Computed values

| crystal | symmetry | case | theory | E$_{vac}$ − E$_F$ [eV] |
|---|---|---|---|---|
| C2 Nb1 Ta1 | P$\bar{6}$m2 | (11$\bar{2}$0) face, 9.1 Å film | DFT-PBEsol | 3.99 |
| Fe4Ni3 | C2/m | (110) surface, 3.9 Å film | RPBE | 4.12 |
| N2 Nb1 Ta1 | P$\bar{6}$m2 | (11$\bar{2}$0) face, 7.4 Å film | DFT-PBEsol | 3.79 |
| HfSnSe4 | - | sheet | DFT-PBEsol | 5.91 |
| Si2 Zr1 | - | (001) film, about 9 Å thick | DFT-PBE | 4.30 |
| Au1 Ge2 Ru1 | Pmn2$_1$ | (100) face, 3.7 Å film | DFT (LDA) | 4.87 |
| Ni1 Pt1 Si2 | Pmn2$_1$ | (100) face, 7.0 Å film | DFT-PBE | 4.68 |
| Ge1 Ni1 Si1 Ti1 | Pmn2$_1$ | (100) face, 3.9 Å film | BLYP | 4.01 |